Computed values

Within r2SCAN ΔSCF on r2SCAN+rVV10 geometries, a surface Zr atom (bonded to 6 O, and to F of the adsorbate; 1.6 Å below the adsorbate-free surface's top heavy atom) beside intact adsorbed BF3 on OH-terminated m-ZrO2(-111) (4.5 bridging OH nm⁻²) (adsorbate coverage of 0.75 per nm²) (remark: its lab check passed, but had no case like this; a bond of the surface opens; less sure for a transition metal in a compound) is found to have a Zr 3d5/2 CLS relative to the substrate component of 0.26 eV, an initial-state Zr 3d5/2 chemical shift referenced to the substrate signal of 0.12 eV and a Zr 3d5/2 final-state shift vs. the substrate line of 0.14 eV.